Within DFT (PBEsol), the (010) surface plane of In<sub>5</sub>As<sub>2</sub>Sb<sub>3</sub> (space group Imm2) (11.2-Å-thick slab) is found to have a VBM depth below vacuum of 4.7 eV. The (110) surface plane of CdPo (space group F-43m) (9.5-Å-thick slab) was studied in hybrid DFT (HSE06), where its VBM depth below vacuum equals 5.3 eV.